Calculated properties

| formula | symmetry | case | method | result |
|---|---|---|---|---|
| WBaAs₃ | C2/m | - | DFT (r2SCAN) | formation energy per atom -0.36 eV per atom |
| Ti2TaMo3 | Cmmm | +2% uniaxial strain along [100], other dimensions held | EAM (force field) | lowest zone-centre optic mode frequency (negative when imaginary) 88.88 1/cm |
| Pt2CuIn | P4/mmm | - | PET-OMat-S (machine-learned potential) | formation energy per atom -0.37 eV per atom |
| Zn₂Mg₂SeS₃ | C2 | - | DFT-LDA | average volume per atom 21.3 Å^3/atom |